First-principles data

ZnRuO4 (space group P2/c, monoclinic), temperature: 1200 | PET-OMat | maximum minus minimum axial CTE (300–1200 K, uMLIP MD) 21.0 ×10⁻⁶ K⁻¹
Mg32Nb15AsO72 (space group P3, trigonal) | HSE06 | computed energy band gap 5.29 eV